{"formula": "Ga4AlP5", "sg": "R3m", "case": "(11-20) surface, 7.7 Å film", "xc": "DFT-LDA", "calculated Eg [eV]": 1.1}
{"formula": "Ga₄SSe₂Te", "sg": "P3m1", "case": "I_S, substitution level 1/4", "xc": "revPBE+D3", "remark": "doubtful: it includes the strain energy of another functional's geometry", "substitutional energy [eV]": 1.0}
{"formula": "LiPt intermetallic", "case": "(112̄0) thin film, thickness ~8 Å, Au replacing the outermost Li atoms", "xc": "DFT (PBEsol)", "electron work function [eV]": 5.2}
{"formula": "AgAl₃ intermetallic", "sg": "P6̄m2", "case": "(112̄0) surface, 4.3 Å slab", "xc": "r2SCAN meta-GGA", "electron work function [eV]": 4.5}
{"formula": "GeSi₇", "sg": "Amm2", "case": "neutral Hᵢ, 32-atom supercell", "xc": "DFT (PBEsol)", "maximum displacement of a host atom from its unrelaxed position [Å]": 0.454}
{"formula": "Ni2InSn", "sg": "Fm-3m", "xc": "DFT (PBE)", "unit cell dimension a [Å]": 6.341, "density ρ [g/cm3]": 9.140, "average nearest-neighbour interatomic distance [Å]": 2.746, "shortest interatomic contact [Å]": 2.746}
{"formula": "fluorite-type NiSi₂", "case": "(111) surface, 15.6 Å slab", "xc": "DFT (PBEsol)", "N(E) within ~0.2 eV of EF [states/eV per atom]": 0.328}
{"formula": "hafnium antimonide (Hf₃Sb)", "sg": "P6₃/mmc", "xc": "DFT (PBEsol)", "N(E) within ~0.2 eV of EF [states/eV per atom]": 1.204}